[a collision-limit estimate on CCSD(T)//PBE0-D3(BJ)] the gas-phase reaction GaCl2(NEtMe) → GaCl(NEtMe) + Cl (remark: not checked against measurements): log10 of an upper bound on the high-pressure rate constant in s⁻¹ (200 °C) = -29.9, log10 of an upper bound on the high-pressure rate constant in s⁻¹ (300 °C) = -21.7, log10 of an upper bound on the high-pressure rate constant in s⁻¹ (400 °C) = -16.0
[a collision-limit estimate on r2SCAN-D4//PBE0-D3(BJ)] gas-phase reaction [Mg(Me-amd)2]2 → 2 Mg(Me-amd)2, Me-amd: N,N'-dimethylacetamidinato (remark: not checked against measurements): log10 of an upper bound on the high-pressure rate constant in s⁻¹ (200 °C) = 6.4, log10 of an upper bound on the high-pressure rate constant in s⁻¹ (300 °C) = 8.9, log10 of an upper bound on the high-pressure rate constant in s⁻¹ (400 °C) = 10.6
[a collision-limit estimate on ωB97M(2)//PBE0-D3(BJ)] gas-phase reaction InMe2(iBu) → InMe2 + iBu (remark: not checked against measurements): log10 of an upper bound on the high-pressure rate constant in s⁻¹ (200 °C) = -8.7, log10 of an upper bound on the high-pressure rate constant in s⁻¹ (300 °C) = -3.7, log10 of an upper bound on the high-pressure rate constant in s⁻¹ (400 °C) = -0.2
[a collision-limit estimate on ωB97M(2)//PBE0-D3(BJ)] gas-phase reaction GaCl → Ga + Cl (remark: not checked against measurements): log10 of an upper bound on the high-pressure rate constant in s⁻¹ (200 °C) = -36.0, log10 of an upper bound on the high-pressure rate constant in s⁻¹ (300 °C) = -27.1, log10 of an upper bound on the high-pressure rate constant in s⁻¹ (400 °C) = -20.9